Computed values

| Compound | System | Theory | Remark | Result |
|---|---|---|---|---|
| bare CoSi2(111) slab with a Si-Co-Si top trilayer | reaction MoF6 → MoF5* + F*, 1.10 nm² cell, gas at 10 Pa | transition-state theory on optB88-vdW//r2SCAN+rVV10 | r2SCAN+rVV10 missed its lab check on sticking probabilities; a higher saddle may lie on the way; a lower path may exist; a structure isn't fully relaxed; includes a rearrangement of the surface; other bonds change too; the adsorbed molecule has a nearly broken bond; the saddle covers only part of the step; the saddle may be that of another motion | Arrhenius Ea of the reaction from the adsorbed state at 250 °C 0.03 eV; log10[k(250 °C)/s⁻¹] for the adsorbed precursor state reacting 12.7; log10 of the one-way (forward) rate per site in s⁻¹ at 250 °C, with no reverse reaction 4.2 |
| bare W(110) | reaction MoCl5 → MoCl4* + Cl* at a full inhibitor layer of octylphosphonic acid (bound by OctPO3H2 → PC8H18O3* + ½ H2; 5.4 per nm²), 1.48 nm² cell | r2SCAN+rVV10 | not checked against measurements; an inhibitor lifts off the surface, over an unknown barrier; from a constrained structure, not a true saddle; includes a rearrangement of the surface; the inhibitors move aside, over an unknown barrier; the top may be a constrained point on the way into the layer | TS energy relative to separated reactants 0.49 eV; ΔETS = ETS(with inhibitor) − ETS(without inhibitor), best site on each surface 7.25 eV |
| clean TiN(100) | reaction [C4H9S]* + Ru(acac)2(CO)2 → [C4H9S]Ru(acac)2(CO)* + CO (Ru(acac)2(CO)2 = bis(acetylacetonato)dicarbonylruthenium) at a full inhibitor layer of butanethiol (bound by BuSH → C4H9S* + ½ H2; 5.6 per nm²), less one molecule per cell,, 1.78 nm² cell, gas at 10 Pa | transition-state theory on r2SCAN+rVV10 | not checked against measurements; a higher saddle may lie on the way; a structure isn't fully relaxed; from a constrained structure, not a true saddle; the products lie above the transition state; the reference layer relaxed to a lower form; with estimated vibrations | log10 of the reactive sticking probability at 250 °C -36.2 |
| bare C54 TiSi2(001) surface | reaction C6H9* + H2 → hexyne + H* at a full inhibitor layer of 3-hexyne (bound by hexyne → C6H9* + H*; 2.6 per nm²), 1.57 nm² cell, gas at 10 Pa | transition-state theory on optB88-vdW//r2SCAN+rVV10 | r2SCAN+rVV10 missed its lab check on layers' densities and losses; other bonds change too; the slab has a lower form | log kb (base 10, backward reaction, s⁻¹) at 250 °C 5.6; EA (Arrhenius) for volatile product desorption at 250 °C 2.00 eV; log10 of the first-order rate constant for desorption of the gaseous product in s⁻¹ at 250 °C 0.8 |